Compound & Space group & System & Functional & Result \\
\hline
ZrGe2 & Cmcm & - & DFT-r2SCAN & electrical resistivity of a square nanowire 8 nm wide at 300 K (r2SCAN, with any SOC correction) 41.1 μΩ-cm; Drude relaxation time at 300 K (r2SCAN, with any spin-orbit correction) 14.3 fs; ρph(77 K) from Ziman's formula (r2SCAN, with any SOC correction) 3.52 μΩ-cm; r²SCAN intraband plasma frequency with spin-orbit coupling correction, if any 3.57 eV; relative increase in electron-phonon resistivity with temperature at 300 K in r²SCAN (spin-orbit correction included, if any) 0.371 % per K; ratio of the largest to the smallest principal resistivity 3.80 \\
Ca-Rh-In compound CaRhIn & Pnma, orthorhombic & - & DFT-r2SCAN & electrical resistivity of a square nanowire 8 nm wide at 300 K (r2SCAN, with any SOC correction) 25.7 μΩ-cm; Drude relaxation time at 300 K (r2SCAN, with any spin-orbit correction) 13.8 fs; ρph(77 K) from Ziman's formula (r2SCAN, with any SOC correction) 3.62 μΩ-cm; r²SCAN intraband plasma frequency with spin-orbit coupling correction, if any 4.37 eV; relative increase in electron-phonon resistivity with temperature at 300 K in r²SCAN (spin-orbit correction included, if any) 0.348 % per K; r2SCAN electrical resistivity anisotropy ratio (max/min, including any SOC correction) 1.44 \\
scandium aluminum silicide Sc₂AlSi & Amm2, orthorhombic & - & DFT-r2SCAN & electrical resistivity of a square nanowire 8 nm wide at 300 K (r2SCAN, with any SOC correction) 20.0 μΩ-cm; Drude relaxation time at 300 K (r2SCAN, with any spin-orbit correction) 16.7 fs; resistivity due to phonon scattering at 77 K, calculated with Ziman's formula 2.84 μΩ-cm; r²SCAN intraband plasma frequency with spin-orbit coupling correction, if any 3.35 eV; relative increase in electron-phonon resistivity with temperature at 300 K in r²SCAN (spin-orbit correction included, if any) 0.392 % per K; r2SCAN electrical resistivity anisotropy ratio (max/min, including any SOC correction) 5.74 \\
Ti-Rh-In compound Ti₃Rh₂In₃ & P6̄2m, hexagonal & spin-orbit: if heavy & DFT-r2SCAN & electrical resistivity of a square nanowire 8 nm wide at 300 K (r2SCAN, with any SOC correction) 38.9 μΩ-cm \\
ordered Zr₀.₂₅Ti₀.₇₅N & Pm3̄m, cubic & - & DFT-r2SCAN & electrical resistivity of a square nanowire 8 nm wide at 300 K (r2SCAN, with any SOC correction) 27.5 μΩ-cm; electron mean free time in the Drude model at 300 K 3.8 fs; ρph(77 K) from Ziman's formula (r2SCAN, with any SOC correction) 2.31 μΩ-cm; unscreened plasma frequency ωp from the r²SCAN functional 7.57 eV; relative increase in electron-phonon resistivity with temperature at 300 K in r²SCAN (spin-orbit correction included, if any) 0.409 % per K; r2SCAN electrical resistivity anisotropy ratio (max/min, including any SOC correction) 1.00 \\
zirconium nitride Zr₂N & P4₂/mnm, tetragonal & - & DFT-r2SCAN & electrical resistivity of a square nanowire 8 nm wide at 300 K (r2SCAN, with any SOC correction) 22.3 μΩ-cm; Drude relaxation time at 300 K (r2SCAN, with any spin-orbit correction) 11.3 fs; ρph(77 K) from Ziman's formula (r2SCAN, with any SOC correction) 2.68 μΩ-cm; r²SCAN intraband plasma frequency with spin-orbit coupling correction, if any 3.98 eV; relative increase in electron-phonon resistivity with temperature at 300 K in r²SCAN (spin-orbit correction included, if any) 0.420 % per K; r2SCAN electrical resistivity anisotropy ratio (max/min, including any SOC correction) 2.81 \\
Na-Rh-Ga compound Na₃Rh₄Ga₄ & I4̄3m, cubic & spin-orbit: if heavy & DFT-r2SCAN & electrical resistivity of a square nanowire 8 nm wide at 300 K (r2SCAN, with any SOC correction) 98.9 μΩ-cm \\
Dy-Cd compound DyCd₂ & P6/mmm, hexagonal & - & DFT-r2SCAN & electrical resistivity of a square nanowire 8 nm wide at 300 K (r2SCAN, with any SOC correction) 32.0 μΩ-cm; Drude relaxation time at 300 K (r2SCAN, with any spin-orbit correction) 5.8 fs; ρph(77 K) from Ziman's formula (r2SCAN, with any SOC correction) 6.66 μΩ-cm; r²SCAN intraband plasma frequency with spin-orbit coupling correction, if any 5.41 eV; relative increase in electron-phonon resistivity with temperature at 300 K in r²SCAN (spin-orbit correction included, if any) 0.339 % per K; ratio of the largest to the smallest principal resistivity 1.20 \\
Ni2B & I4/mcm & - & DFT-r2SCAN & electrical resistivity of a square nanowire 8 nm wide at 300 K (r2SCAN, with any SOC correction) 12.0 μΩ-cm; Drude relaxation time at 300 K (r2SCAN, with any spin-orbit correction) 23.3 fs; ρph(77 K) from Ziman's formula (r2SCAN, with any SOC correction) 0.76 μΩ-cm; r²SCAN intraband plasma frequency with spin-orbit coupling correction, if any 5.08 eV; relative increase in electron-phonon resistivity with temperature at 300 K in r²SCAN (spin-orbit correction included, if any) 0.418 % per K; r2SCAN electrical resistivity anisotropy ratio (max/min, including any SOC correction) 1.58 \\
Ca-Cu-Zn compound CaCu₃Zn₂ & P6/mmm, hexagonal & - & DFT-r2SCAN & electrical resistivity of a square nanowire 8 nm wide at 300 K (r2SCAN, with any SOC correction) 9.8 μΩ-cm; Drude relaxation time at 300 K (r2SCAN, with any spin-orbit correction) 13.9 fs; ρph(77 K) from Ziman's formula (r2SCAN, with any SOC correction) 1.25 μΩ-cm; r²SCAN intraband plasma frequency with spin-orbit coupling correction, if any 7.04 eV; relative increase in electron-phonon resistivity with temperature at 300 K in r²SCAN (spin-orbit correction included, if any) 0.354 % per K; r2SCAN electrical resistivity anisotropy ratio (max/min, including any SOC correction) 2.08 \\
CaHo2Zn3 & P4/mmm & - & DFT-r2SCAN & electrical resistivity of a square nanowire 8 nm wide at 300 K (r2SCAN, with any SOC correction) 50.2 μΩ-cm; Drude relaxation time at 300 K (r2SCAN, with any spin-orbit correction) 7.1 fs; ρph(77 K) from Ziman's formula (r2SCAN, with any SOC correction) 8.68 μΩ-cm; r²SCAN intraband plasma frequency with spin-orbit coupling correction, if any 4.02 eV; relative increase in electron-phonon resistivity with temperature at 300 K in r²SCAN (spin-orbit correction included, if any) 0.346 % per K; r2SCAN electrical resistivity anisotropy ratio (max/min, including any SOC correction) 1.31 \\
scandium zirconium nitride Sc₃Zr₂N₄ & C2/m, monoclinic & spin-orbit: if heavy & DFT-r2SCAN & electrical resistivity of a square nanowire 8 nm wide at 300 K (r2SCAN, with any SOC correction) 32.3 μΩ-cm \\